Calculated properties

With rev-vdW-DF2, we obtain for the Sb(W) defect in TaWS2Se2 in P3m1 (site fraction 1/4) a substitutional energy of 4.01 eV. Calculations on the Ag(Zn) defect in monoclinic zinc tungsten oxide (site fraction 1/4) with hybrid DFT (HSE06) yield a calculated width of the largest electronic gap close to EF of 1.809 eV, a calculated energy gap between occupied and unoccupied states of 1.552 eV, a M_tot per cell of 1 Bohr magnetons and a largest atomic spin magnetic moment of 0.566 Bohr magnetons.